r2SCAN run on CuB2SnO6 (P-1) finished: calculated largest energy gap near the Fermi level = 1.666 eV, calculated gap between the highest occupied and lowest unoccupied levels = 1.222 eV
HSE06 run on K2TeSe3 (P21/c), (001) surface, 18.8 Å film finished: ionization energy = 5.81 eV